First-principles data

Q: What does r²SCAN+rVV10 give for C15H11ClLiN3O4 in P-1, triclinic?
A: The mean Bader charge on lithium atoms is 0.91 e, the mean Bader charge on carbon atoms is 0.21 e, the mean Bader charge on oxygen atoms is -1.07 e, the mean Bader charge on nitrogen atoms is -1.32 e, the mean Bader charge on hydrogen atoms is 0.08 e and the mean Bader charge on chlorine atoms is 3.34 e.

Q: What does r2SCAN meta-GGA give for CrCo2B4 in Immm, orthorhombic?
A: The B–B nearest-neighbor distance is 1.72 angstrom, the minimum cobalt–boron bond distance d_min is 2.01 angstrom and the minimum chromium–boron bond distance d_min is 2.25 angstrom.

Task: estimate the r²SCAN+rVV10 shifted to the HSE06 gap result for CaAg2Te2 in P-3m1, trigonal.
Answer: long-wavelength limit of the optical refractive index n_∞ 2.81, high-frequency dielectric constant 7.90, real part of the complex refractive index at 589 nm 3.24, Δn(λ → ∞) 0.109, optical birefringence at 589 nm 0.353 and direct-transition absorption onset at α = 1 × 10⁴ cm⁻¹ 1.95 eV

Task: estimate the r2SCAN meta-GGA result for Hf2Ni6Ge in P-3m1, trigonal.
Answer: Ge 4p orbital occupancy per atom 3.2 and centroid of the occupied Ge 4p PDOS (E_F = 0) -4.68 eV

Task: estimate the r²SCAN+rVV10 result for PbAc2I2 in R-3m, rhombohedral.
Answer: Pb 6s orbital occupancy per atom 1.4, Pb 6s-band center vs. VBM (occupied states) -7.66 eV, Pb 6p orbital occupancy per atom 3.2, Pb 6p-band center vs. VBM (occupied states) -0.74 eV, Ac 6d orbital occupancy per atom 1.9 and Ac 5f orbital occupancy per atom 0.3

Q: What does r²SCAN shifted to the HSE06 gap give for BaPt(SO4)2 in C2/m, monoclinic?
A: The refractive index at 589 nm nearly normal to the bc plane is 1.63, the refractive index for 589 nm light polarised parallel to the b-axis is 1.71 and the refractive index at 589 nm at 7° to the c axis is 1.73.

Q: What does r²SCAN shifted to the HSE06 gap give for Ag5BiO4 in P21/c, monoclinic?
A: The principal refractive index at 589 nm (axis nearly normal to the ab plane) is 2.84, the refractive index for 589 nm light polarised parallel to the b-axis is 2.87 and the refractive index for 589 nm light polarised at an angle of 7° to the a-axis is 2.90.

Task: estimate the HSE06 hybrid DFT result for KCrF3 in I4/mcm.
Answer: calculated minimum direct band gap 3.53 eV

Q: What does r2SCAN meta-GGA give for Zn3P6N12Cl in R3m?
A: The spontaneous magnetization is 0.042 T and the spin polarization at E_F is -95 %.

Task: estimate the r²SCAN+rVV10 result for Ba3OTe2 in Pnma, orthorhombic.
Answer: Te 5p orbital occupancy per atom 5.3 and Te 5p-band center vs. VBM (occupied states) -0.99 eV

Task: estimate the r²SCAN+rVV10 result for RbP15 in P-1, triclinic.
Answer: Rb 4p orbital occupancy per atom 6.0, Rb 4p-band center vs. VBM (occupied states) -10.94 eV, P 3p orbital occupancy per atom 3.4 and P 3p-band center vs. VBM (occupied states) -3.84 eV

Q: What does r²SCAN+rVV10 give for CsTlTiSe3 in C2/m, monoclinic?
A: The minimum titanium–selenium bond distance d_min is 2.33 angstrom, the minimum thallium–selenium bond distance d_min is 3.02 angstrom and the minimum cesium–selenium bond distance d_min is 3.62 angstrom.

Task: estimate the r2SCAN meta-GGA result for HfMo2Al2 in P4/mbm, tetragonal.
Answer: volume-normalized absorption cross section of a small nanosphere in water (400–700 nm) 8.8 μm²/μm³ and volume-normalized absorption cross section of a small nanosphere in water (700–1350 nm) 3.8 μm²/μm³

Q: What does r2SCAN meta-GGA give for Y6AsP3Se2 in C2/m, monoclinic?
A: The C44 is 86.0 GPa, the C55 is 52.3 GPa, the C66 is 47.6 GPa, the C15 is 18.3 GPa, the C25 is -9.7 GPa and the C35 is -6.8 GPa.

Q: What does r2SCAN meta-GGA give for K2CuF4 in Cmce, orthorhombic?
A: The m*_h,b is 3.0 mₑ and the hole mass parallel to the c-axis is 3.0 mₑ.

Q: What does r2SCAN meta-GGA give for Ni3Ir in Pm-3m?
A: The 450 nm reflectance is 71 %, the 550 nm reflectance is 68 %, the 633 nm reflectance is 70 % and the 650 nm reflectance is 70 %.